Computed values

At the PET-OMat-S (machine-learned potential) level, As3 Ga4 P1 (space group Pmm2, orthorhombic) shows a volume of 23.0 Å³ per atom.

At the PBE level, MgSn2Zn3Se6 (space group P31m) (remark: doubtful: the gap is so narrow that the bands may be inverted) shows a hole mass (harmonic mean over directions) of 0.415 m_e.

At the GFN1-xTB (tight binding) level, Ga3 In1 P3 Sb1 (space group Pmm2, orthorhombic) shows a volume of 24.3 Å³ per atom.

According to r2SCAN, Pb3Ti2SnO9 (space group P4mm) (-2.4% biaxial strain in the (001) plane, other dimensions held) has a calculated smallest direct gap of 2.536 eV.

At the PBE level, Cs2PtC2 (space group P-3m1) shows a lowest optical phonon at the zone centre (negative if imaginary) of 25.69 cm⁻¹.

According to mBJ, Li2 Nb1 O6 Ta1 (space group R-3, rhombohedral) has a calculated smallest direct gap of 3.977 eV.

According to PBE, Ag1 Br3 Li2 (space group C2/m, monoclinic) has an energy of formation of -1.19 eV per atom.

At the MACE-MPA-0 (machine-learned potential) level, Ge1 Mg2 O6 Ti1 (space group R3, rhombohedral) (-0.5% biaxial strain parallel to (0001)) shows an energy relative to the unstrained cell of 0.623 meV/atom and a mean in-plane stress, positive in tension of -1.962 GPa.

According to AM05, Ba1 O6 Ru2 Sr1 (space group Imm2, orthorhombic) has a net moment of 0.32 μB per atom.

At the WC level, Ga1 Ni3 (space group Pm-3m, cubic) shows a calculated band gap of 0.00 eV. When Ga1 Ni3 (Pm-3m) is measured, the band gap is 0 eV (Cu3Au type, a metal, no gap).

At the r2SCAN+rVV10 level, Ag1 Cr1 Te2 (space group R3m, rhombohedral) (+2% biaxial strain parallel to (0001)) shows a largest spin moment on one atom of 3.232 μB, an energy relative to the unstrained cell of 4.771 meV/atom and a mean in-plane stress, positive in tension of 1.396 GPa.

At the PET-OMat-S (machine-learned potential) level, Cu shows a highest zone-centre vibration of the computed cell of 243.6 cm⁻¹.

At the r2SCAN level, Pd3Fe2PtO8 (space group P-1) shows a net moment of 0.69 μB per atom.

According to MS2, Al4 S1 Se2 Te1 (space group P3, trigonal) (+2% biaxial strain parallel to (0001)) has a calculated band gap of 1.34 eV.

According to PBEsol, Hf1 Nb1 O6 Pb2 (space group P4/mmm, tetragonal) (+0.75% biaxial strain parallel to (001)) has a strain normal to the (001) plane of -0.488 %.

According to PBE, HfZrO4 (space group Cmmm) (+1.5% biaxial strain in the (001) plane) has an energy relative to the unstrained cell of 5.793 meV/atom and a mean in-plane stress, positive in tension of 4.827 GPa.

At the PBE level, Al1 H3 (space group R-3c, rhombohedral) ([0001] axis strained uniaxially by -1%) shows a lowest optical phonon at the zone centre (negative if imaginary) of 310.3 cm⁻¹.

According to PBE, Bi1 Na1 O8 Ti4 (space group R3m, rhombohedral) has a lattice constant a of 5.987 Å, a lattice constant c of 16.59 Å, a density of 5.335 g/cm³ and a mean distance to the nearest neighbour of 2.012 Å.

At the PBE level, Y3Sc3InN7 (space group R3m) (+3% uniaxial strain along [0001], other dimensions held) (remark: doubtful) shows a hole mass (harmonic mean over directions) of 0.426 m_e.

According to PBEsol, O4 Sc1 Ta1 (space group Pc, monoclinic) (+2% biaxial strain parallel to (010)) has a volume of 11.0 Å³ per atom.

At the TPSS level, Cr1 Mn1 P8 (space group C2, monoclinic) (remark: doubtful: it includes the strain energy of another functional's geometry) shows an energy of formation of -0.28 eV per atom.

At the SevenNet-0 (machine-learned potential) level, Mg2 O6 Si1 Zr1 (space group R3, rhombohedral) shows an elastic constant C44 of 69.84 GPa.

According to PET-OMAD-S (machine-learned potential), Ga2 Sc1 Ti1 (space group Pmm2, orthorhombic) has a lowest optical phonon at the zone centre (negative if imaginary) of -42.82 cm⁻¹.

According to PBE, Al4 Ba1 Ge4 Lu1 (space group P2/m, monoclinic) has a density of states within about 0.2 eV of the Fermi level of 0.229 states/eV per atom.